Computed values

- ScPdAs2 in P4/nmm: HSE06 hybrid DFT theoretical band gap 0.00 eV
- In5AlP4Sb2 in Cm, -0.5% uniaxial strain parallel to [010]: PET-OMAD-S (machine-learned potential) volume 27.3 Å³/atom
- foordite SnNb2O6: r2SCAN0 onset of strong absorption (10 per μm) 3.692 eV, reflectance at 589 nm 16.88 %, refractive index at 589 nm 2.394, extinction coefficient at 589 nm 0.000, refractive index at 193 nm 2.767, extinction coefficient at 193 nm 1.460
- HfSn2SiO8 in Pmmn: HSE06 hybrid DFT energy of formation -2.40 eV/atom
- As2Sb2Te3 in R-3m: r2SCAN+rVV10 density 6.435 g/cm³, mean distance to the nearest neighbour 2.909 Å, lattice constant a 4.141 Å, lattice constant c 40.46 Å, mean distance from the As site to its 3 nearest neighbours 2.660 Å
- MgSc2Rh in P4/mmm: DFT-LDA lowest optical phonon at the zone centre (negative if imaginary) 131.8 cm⁻¹
- ZrTaSnTe6 in Cm: HSEsol density of states within about 0.2 eV of the Fermi level 0.202 states/eV per atom
- Re3Ir in Pm-3m: DFT (PBEsol) density of states within about 0.2 eV of the Fermi level 0.746 states/eV per atom, mean Fermi velocity 5.542 10⁵ m/s
- Ca2ReRh3 in R-3m: DFT-LDA (remark: doubtful: it includes the strain energy of another functional's geometry) energy of formation -0.31 eV/atom
- Ti2Co in I4/mmm: HSE03 net moment 0.18 μB/atom
- Y2Pd2In in P4/mbm: HSE06 hybrid DFT theoretical band gap 0.00 eV
- Cu in I4/mmm: optB88-vdW density of states within about 0.2 eV of the Fermi level 0.311 states/eV per atom, mean Fermi velocity 10.99 10⁵ m/s
- C7H7BrN2S in P-1, at 2 GPa: r2SCAN+D3(BJ) (remark: doubtful) hole mass (harmonic mean over directions) 2.250 m_e
- Au3Pd in I4/mmm: SevenNet-0 (machine-learned potential) elastic constant C44 26.81 GPa, Poisson's ratio (Hill average) 0.432, longitudinal speed of sound in a polycrystal 3.200 km/s, transverse speed of sound in a polycrystal 1.106 km/s, elastic Debye temperature 144.4 K
- NiCu2 in Cmmm: SCAN+rVV10 theoretical band gap 0.00 eV
- RePtSe2Te2 in P-3m1: DFT-LDA net moment 0.05 μB/atom